Simulation summary

CCSD(T)//ωB97X-D3(BJ) gives the gas-phase dissociative ionization e⁻ + Mg(NH2)(OiPr) → Mg(NH2) + OiPr⁺ (rearranged) + 2 e⁻ (remark: not checked against measurements) a thermodynamic threshold energy at 0 K of 9.97 eV.
CCSD(T)//ωB97X-D3(BJ) predicts that the gas-phase dissociative electron attachment e⁻ + MeNHNH2 → NHMe + NH2⁻ (parent molecule: methylhydrazine) (remark: not checked against measurements) has a thermodynamic threshold energy at 0 K of 1.93 eV.
CCSD(T)//ωB97X-D3(BJ) gives Cl-atom loss on electron ionization of gaseous CrO2Cl2 (products: CrO2Cl⁺ + Cl + 2 e⁻) (remark: not checked against measurements; some of this molecule's thresholds have a large triples correction) a thermodynamic threshold energy at 0 K of 13.52 eV.
PBE0-D3(BJ)//ωB97X-D3(BJ) predicts that the gas-phase dissociative ionization e⁻ + MoMeCl4 → MoCl4 + CH3⁺ + 2 e⁻ (remark: not checked against measurements) has a thermodynamic threshold energy at 0 K of 10.95 eV.
ωB97M-V//ωB97X-D3(BJ) predicts that electron-impact ion-pair formation from gas-phase ReO2Cl giving ReOCl⁺ and O⁻ (remark: not checked against measurements) has a thermodynamic threshold energy at 0 K of 14.22 eV.
B2GP-PLYP-D3(BJ)//ωB97X-D3(BJ) gives the gas-phase dissociative electron attachment e⁻ + InFBr2 → InFBr + Br⁻ (remark: not checked against measurements) a thermodynamic threshold energy at 0 K of -0.12 eV.
r²SCAN-D4//ωB97X-D3(BJ) gives the gas-phase dissociative electron attachment e⁻ + GaMe2Ph → GaMe2⁻ + Ph (remark: not checked against measurements) a thermodynamic threshold energy at 0 K of 2.57 eV.
PBE0-D3(BJ)//ωB97X-D3(BJ) predicts that the SO2F + F⁺ + 2e⁻ channel in the electron ionization of gas-phase SO2F2 (remark: not checked against measurements) has a thermodynamic threshold energy at 0 K of 21.80 eV.
B2GP-PLYP-D3(BJ)//ωB97X-D3(BJ) gives electron-impact ion-pair formation from gas-phase PdBr2 giving PdBr⁺ and Br⁻ (remark: not checked against measurements) a thermodynamic threshold energy at 0 K of 8.05 eV.
PBE0-D3(BJ)//ωB97X-D3(BJ) predicts that the gas-phase dissociative electron attachment e⁻ + IrCl2Br2 → IrCl2Br⁻ + Br (remark: not checked against measurements; a ground state's spin is unsure) has a thermodynamic threshold energy at 0 K of -1.44 eV.
CCSD(T)//ωB97X-D3(BJ) predicts that the gas-phase dissociative electron attachment e⁻ + SiMe3(NC4H8) → SiMe3 + NC4H8⁻ (ligand: pyrrolidino) (remark: not checked against measurements) has a thermodynamic threshold energy at 0 K of 3.50 eV.
ωB97M-V//ωB97X-D3(BJ) predicts that the gas-phase dissociative ionization e⁻ + ReO(OH) → Re(OH) + O⁺ + 2 e⁻ (remark: not checked against measurements) has a thermodynamic threshold energy at 0 K of 20.33 eV.
r²SCAN-D4//ωB97X-D3(BJ) predicts that the gas-phase dissociative electron attachment e⁻ + Ti(OMe)4(OH2) → Ti(OMe)4⁻ + H2O (remark: not checked against measurements) has a thermodynamic threshold energy at 0 K of 0.31 eV.
B2GP-PLYP-D3(BJ)//ωB97X-D3(BJ) predicts that the gas-phase ion-pair formation e⁻ + TiPhCl3 → TiPhCl2⁺ (rearranged) + Cl⁻ + e⁻ (remark: not checked against measurements) has a thermodynamic threshold energy at 0 K of 8.16 eV.
CCSD(T)//ωB97X-D3(BJ) gives the gas-phase dissociative ionization e⁻ + AlMe3(AsH3) → AlMe2(AsH3) + CH3⁺ + 2 e⁻ (remark: not checked against measurements) a thermodynamic threshold energy at 0 K of 13.37 eV.
r²SCAN-D4//ωB97X-D3(BJ) predicts that the gas-phase dissociative electron attachment e⁻ + ReS2 → ReS + S⁻ (remark: not checked against measurements; a ground state's spin is unsure) has a thermodynamic threshold energy at 0 K of 3.15 eV.